- C substituting for Si close to the interface of SiO2 with the polar 4H-SiC surfaces, 0.8 Å into the 4H-SiC from interface 1, the Si face, (0001), of 4H-SiC against SiO2, at a site bonded to 3 C + 1 O: DFT-HSE06 (remark: one site in one model; a metastable level; this method missed its lab check) transition level above valence band of 4H-SiC (0/-1) 3.01 eV, transition level below conduction band of 4H-SiC (0/-1) 0.13 eV, transition level above valence band of amorphous SiO2 (0/-1) 5.18 eV, transition level below conduction band of amorphous SiO2 (0/-1) 2.29 eV